With r2SCAN, we obtain for In2GaP2Sb (space group P3m1) a C13 of 32.18 GPa, a C33 of 123.0 GPa, a C44 of 29.69 GPa, an isotropic Poisson ratio (VRH) of 0.267, an empirically estimated Vickers hardness of 5.225 GPa and a longitudinal wave velocity of the polycrystalline aggregate of 4.666 km/s.
With rSCAN, we obtain for LiCu3 (space group I4/mmm) a theoretical E_gap of 0.00 eV.
With PBEsol, we obtain for CoLi₆As₂ (space group P6̄2m) a ρ of 3.222 g/cm³, an average distance from each atom to its closest neighbor of 2.634 Å, a lattice constant a of 7.433 Å, a unit-cell edge length c of 2.698 Å and a mean As-site bond distance (CN = 11) of 2.695 Å.
Calculations on NbScSe₄ (space group P6̄m2) with LDA yield a near-Fermi-level density of states (DOS, window half-width ≈ 0.2 eV) of 1.059 states/eV per atom.
With SevenNet-0 (machine-learned potential), we obtain for PbSi₂N₄ (space group I4̄2d) an average volume per atom of 12.2 A^3/atom.
With SevenNet-l3i5 (machine-learned potential), we obtain for BiTi₂LaO₆ (space group R32) a lowest zone-center optical phonon frequency (negative if imaginary) of -50.51 1/cm.
With PBE, we obtain for ordered Mg₀.₇₅Cd₀.₂₅S (space group P6̄m2) a theoretical minimum vertical band gap of 1.828 eV.
With PBE+U, we obtain for CrTiY₂O₇ (space group Cmc2₁) a magnetization M of 0.00 μB per atom.